1. 2H-MoSe2, potassium at the molybdenum position (K_Mo): r²SCAN+rVV10 QTAIM charge of the K atom with the defect in the +1 charge state 0.67 e, QTAIM charge of the K atom with the defect in the 0 charge state 0.65 e, QTAIM charge of the K atom with the defect in the -1 charge state 0.63 e, QTAIM charge of the K atom with the defect in the -2 charge state 0.62 e
2. InAl3As4 (P-43m), K on In's site, an ordered alloy: DFT-r2SCAN (remark: this charge state isn't settled) QTAIM charge of the K atom with the defect in the +1 charge state 0.75 e
3. Ga3AlP4 (P-43m), potassium interstitial defect (K_i), chemically ordered alloy: DFT-r2SCAN QTAIM charge of the K atom with the defect in the +1 charge state 0.59 e
4. ScAl7N8 (Cm), potassium at the scandium position (K_Sc), chemically ordered alloy: DFT-r2SCAN QTAIM charge of the K atom with the defect in the -2 charge state 0.67 e
5. hexagonal La2O3 (P-3m1), potassium at the lanthanum position (K_La): DFT-r2SCAN (remark: this charge state isn't settled) QTAIM charge of the K atom with the defect in the +1 charge state 0.80 e